DFT results

| formula | symmetry | functional | index of refraction for b-polarized light | index of refraction (polarization at polar angle 76° from z, azimuth 0° from x) | index of refraction (polarization at polar angle 14° from z, azimuth 180° from x) |
|---|---|---|---|---|---|
| C$_4$H$_{14}$Cl$_2$NO$_8$Sm | No. 4 | r²SCAN | 1.571 | 1.594 | 1.623 |